An In-for-Ag substitution in CaAg2Zn2 (space group #139) (1 in every 10 substituted) was studied in rMS-RPBEl (remark: doubtful: it includes the strain energy of another functional's geometry), where its substitution energy E_sub equals -0.19 eV.